Calculated properties

Sn3ZnO4 in No. 25 | HSE06@PBE | calculated bandgap 0.84 eV
Hf2TiCN2 in No. 44, neutral antisite Ti on the Hf sublattice (Ti_Hf) (site 2 of 2), vs. pure elements, 30 atoms/cell | DFT (PBE) | formation energy E_f 0.15 eV
β-quartz BeF2, Cu-on-Be substitution (Cu_Be), substitution level 1/9 | DFT (PBEsol) | net magnetic moment of the simulation cell (spin only) 1 μB | largest single-site spin moment (m_max) 0.716 μB
ZrTaSnSe4S2, ultrathin sheet | MACE-MPA-0 (machine-learned potential) | mixing enthalpy ΔH_mix with respect to ZrTaSnS6 and ZrTaSnSe6 in the same 2D structure -3.475 meV/atom
LaYO3 in P3m1 | PBE0@PBE | calculated bandgap 6.61 eV
Cs2ScAgCl6 in No. 225, neutral antisite Ag on the Cs sublattice (Ag_Cs), cell size N_atoms = 30 | DFT (PBEsol) | calculated largest spacing between adjacent energy levels near the Fermi level 2.987 eV | calculated ε(lowest unoccupied) − ε(highest occupied) 2.987 eV
alpha-quartz SiO2 in No. 154 | LAK (remark: doubtful: it includes the strain energy of another functional's geometry) | enthalpy of formation -3.07 eV atom⁻¹ [experimental value: formation enthalpy -910.94 kJ/mol (alpha quartz)]
SnSi2Ge3(100) slab in No. 119, 8.1 Å layer with hydrogen surface passivation | RPBE (remark: doubtful: it includes the strain energy of another functional's geometry) | surface energy referenced to the bulk and molecular H2 0.143 J/m²